Simulation summary

Substitutional Co on the Ru site (Co_Ru) in RuAgF6 in No. 163 (1 out of 6) was studied in r2SCAN+rVV10, where its net spin magnetisation per cell equals 17 Bohr magnetons and its highest spin moment of any atom equals 1.799 Bohr magnetons. Within r2SCAN meta-GGA, substitutional Se on the Br site (Se_Br) in zinc blende lithium bromide (1 out of 27) is found to have a net spin magnetisation per cell of 1 Bohr magnetons and a highest spin moment of any atom of 0.569 Bohr magnetons. Within DD-r2SCANH, substitutional S on the P site (S_P) in RbK2P in No. 225 (1 out of 8) (remark: doubtful) is found to have a net spin magnetisation per cell of 1 Bohr magnetons. A neutral Tl-site vacancy (V_Tl) in Na2AgTlF6 in No. 146 (calculated in a cell of 40 atoms) was studied in SOGGA, where its net spin magnetisation per cell equals 2.934 Bohr magnetons and its highest spin moment of any atom equals 0.532 Bohr magnetons. Neutral Pu on the Sr site (Pu_Sr) in SrPuO4 in No. 166 (calculated in a cell of 24 atoms) was studied in DFT (PBEsol), where its net spin magnetisation per cell equals 14 Bohr magnetons and its highest spin moment of any atom equals 3.182 Bohr magnetons. Substitutional Cu on the Ga site (Cu_Ga) in wurtzite gallium nitride in No. 186 (1 out of 18) was studied in DFT (PBEsol), where its net spin magnetisation per cell equals 2 Bohr magnetons and its highest spin moment of any atom equals 0.655 Bohr magnetons. Substitutional P on the S site (P_S) (site 2 of 3) in BeY3CrS7 in No. 173 (1 out of 14) was studied in r2SCAN+rVV10 (remark: not the ground state), where its net spin magnetisation per cell equals 5 Bohr magnetons and its highest spin moment of any atom equals 2.757 Bohr magnetons. Te substituting for Nb in tetragonal YNbO4 in I41/a (10% Te) was studied in N12, where its net spin magnetisation per cell equals 1 Bohr magnetons and its highest spin moment of any atom equals 0.166 Bohr magnetons. Substitutional F on the O site (F_O) (site 7 of 8) in HfTiGe2O8 in No. 6 (1 out of 32) was studied in r2SCAN meta-GGA, where its net spin magnetisation per cell equals 1 Bohr magnetons and its highest spin moment of any atom equals 0.294 Bohr magnetons. Within AM05, Hg substituting for In (site 2 of 2) in Y3InO6 in R-3 (1 in 4) is found to have a net spin magnetisation per cell of 1 Bohr magnetons and a highest spin moment of any atom of 0.168 Bohr magnetons. Within r2SCAN+D4, a neutral P-site vacancy (V_P) (site 2 of 2) in MgP2 in No. 33 (calculated in a cell of 48 atoms) is found to have a net spin magnetisation per cell of 1 Bohr magnetons and a highest spin moment of any atom of 0.216 Bohr magnetons. Within DD-r2SCANH, Ti substituting for V in Ba3V2O8 in R-3m (1 in 4) is found to have a net spin magnetisation per cell of 1 Bohr magnetons and a highest spin moment of any atom of 0.339 Bohr magnetons. Within r2SCAN+rVV10, Zn13Fe2S6Se9 in P1 (close pair) is found to have a net spin magnetisation per cell of 8 Bohr magnetons and a highest spin moment of any atom of 3.414 Bohr magnetons. Within DFT (PBEsol), substitutional Cd on the Tl site (Cd_Tl) in BaTlAs in No. 156 (1 out of 9) (remark: doubtful) is found to have a net spin magnetisation per cell of 0.481 Bohr magnetons and a highest spin moment of any atom of 0.065 Bohr magnetons. Substitutional Hf on the Gd site (Hf_Gd) in zircon-type gadolinium vanadate (1 out of 6) was studied in DFT (PBEsol) (remark: doubtful), where its net spin magnetisation per cell equals 34.81 Bohr magnetons and its highest spin moment of any atom equals 6.862 Bohr magnetons. Within r2SCAN meta-GGA, substitutional Bi on the Ti site (Bi_Ti) in geikielite (magnesium titanate) (1 out of 8) is found to have a net spin magnetisation per cell of 1 Bohr magnetons and a highest spin moment of any atom of 0.170 Bohr magnetons. Substitutional vanadium on the Be site (next to 4 Te) in Be2Hg2STe3 in No. 25 (1 out of 8) was studied in DFT (PBEsol), where its net spin magnetisation per cell equals 2.926 Bohr magnetons and its highest spin moment of any atom equals 2.381 Bohr magnetons. Substitutional Be on the Ga site (Be_Ga) (6-fold site) in Ga2GeO5 in No. 58 (1 out of 8) was studied in r2SCAN+D3(BJ)-ATM, where its net spin magnetisation per cell equals 1 Bohr magnetons and its highest spin moment of any atom equals 0.711 Bohr magnetons. The neutral Cs self-interstitial (Cs_i) in cesium hexachlorostannate (Cs2SnCl6) in No. 164 (calculated in a cell of 27 atoms) was studied in DFT (PBEsol) (remark: doubtful: the moment doesn't fit the electron count, so bands are partly filled on this k-mesh), where its net spin magnetisation per cell equals 0.750 Bohr magnetons and its highest spin moment of any atom equals 0.200 Bohr magnetons. A neutral As-site vacancy (V_As) (site 3 of 5) in In2Ga4PAs5 in No. 8 (calculated in a cell of 36 atoms) was studied in r2SCAN meta-GGA (remark: doubtful), where its net spin magnetisation per cell equals 0.452 Bohr magnetons and its highest spin moment of any atom equals 0.047 Bohr magnetons. N substituting for S in Na2CdSTe in P3m1 (16.7% N) was studied in PBEsol+D3, where its net spin magnetisation per cell equals 1 Bohr magnetons and its highest spin moment of any atom equals 0.792 Bohr magnetons. Within DFT (PBEsol), substitutional Cd on the Sn site (Cd_Sn) in LiNbO3-type zinc metastannate (1 out of 8) is found to have a net spin magnetisation per cell of 1.999 Bohr magnetons and a highest spin moment of any atom of 0.168 Bohr magnetons. Within DFT (PBEsol), a neutral As-site vacancy (V_As) (site 1 of 3) in ordered Ga0.8Al0.2As in No. 119 (calculated in a cell of 50 atoms) (remark: doubtful) is found to have a net spin magnetisation per cell of 0.327 Bohr magnetons and a highest spin moment of any atom of 0.031 Bohr magnetons. Bi substituting for Ca in CaV2O5 in P21/m (1 in 4) was studied in SCAN+rVV10 (remark: doubtful), where its net spin magnetisation per cell equals 0.046 Bohr magnetons and its highest spin moment of any atom equals 1.210 Bohr magnetons. A neutral Ca-site vacancy (V_Ca) in perovskite cesium calcium hydride (calculated in a cell of 40 atoms) was studied in rVV10, where its net spin magnetisation per cell equals 2 Bohr magnetons and its highest spin moment of any atom equals 0.115 Bohr magnetons. Within r2SCAN meta-GGA, substitutional Bi on the Ni site (Bi_Ni) in NiB2SiO6 in No. 148 (1 out of 7) is found to have a net spin magnetisation per cell of 11 Bohr magnetons and a highest spin moment of any atom of 1.623 Bohr magnetons. Within DFT (PBEsol), substitutional Zr on the Mn site (Zr_Mn) in manganese aluminum (MnAl) in No. 221 (1 out of 16) (remark: doubtful) is found to have a net spin magnetisation per cell of 25.75 Bohr magnetons. Substitutional Ru on the Mg site (Ru_Mg) in antifluorite magnesium germanide (1 out of 32) was studied in r2SCAN meta-GGA (remark: doubtful), where its net spin magnetisation per cell equals 2 Bohr magnetons and its highest spin moment of any atom equals 1.498 Bohr magnetons. Within LAK, substitutional Br on the Se site (Br_Se) (site 2 of 3) in WMo3Se3Te5 in No. 156 (1 out of 9) is found to have a net spin magnetisation per cell of 1 Bohr magnetons and a highest spin moment of any atom of 0.265 Bohr magnetons. Within DFT (PBEsol), Au substituting for Zn (site 4 of 4) in Zn4STe3 in P3m1 (1 in 16) (remark: doubtful: the moment doesn't fit the electron count, so bands are partly filled on this k-mesh) is found to have a net spin magnetisation per cell of 0.525 Bohr magnetons and a highest spin moment of any atom of 0.075 Bohr magnetons. Within DFT (PBEsol), Ta substituting for Ca in cubic antiperovskite Ca3GeO in Pm-3m (1 in 24) (remark: doubtful: the moment doesn't fit the electron count, so bands are partly filled on this k-mesh) is found to have a net spin magnetisation per cell of 2.25 Bohr magnetons and a highest spin moment of any atom of 0.955 Bohr magnetons. Substitutional P on the Ti site (P_Ti) in Ruddlesden–Popper Sr3Ti2O7 (1 out of 8) was studied in HSE06 hybrid DFT (remark: doubtful), where its net spin magnetisation per cell equals 0.000 Bohr magnetons and its highest spin moment of any atom equals 0.000 Bohr magnetons.